Simulation summary

## Mg3PtAg2 (P-3m1)
r2SCAN results
first-step mass loss due to Mg release: 3.3 %